Computed values

Formula, Symmetry, Functional, Result
ScAuPd, P4/mmm, r2SCAN meta-GGA, volume per atom 18 Å3/atom
BaPdO3, P63/mmc, BEEF-vdW, conduction-band effective mass 1.18 m₀
Nd2AlNO3, "I4mm, #107", HSE12s, max. atomic spin moment ms 2.855 μB
Fe4Co, C2/m, DFT-LDA, net spin moment 2.2 μB per atom
Au2ZnIn3, "Pn-3m, #224", MACE-MPA-0 (machine-learned potential), ΔEf -0.2 eV atom⁻¹
Zr3Ni4Ge4, "Immm, #71", AM05, calculated E_gap 0.0 eV
Rh2Ir4In7Sn, "Pm, #6", r2SCAN meta-GGA, average of the 8 shortest interatomic distances from the Ir site 2.733 angstrom
MnFe3Ge4, "R3, #146", r2SCAN meta-GGA, net spin moment 0.9 μB per atom